Computed values

In4C2Sn in R3m by r2SCAN+rVV10 (remark: doubtful: it includes the strain energy of another functional's geometry) => energy of formation 0.68 eV/atom
Fe4Co3Ni in Im-3m by PET-OMat-S (machine-learned potential) => energy of formation -0.02 eV/atom
WReSe3Te in P3m1 by vdW-DF (remark: doubtful: it includes the strain energy of another functional's geometry) => energy of formation 0.03 eV/atom
BaPbSn<sub>2</sub>O<sub>6</sub> in Pmm2 by DFT-PBEsol => energy of formation -1.93 eV/atom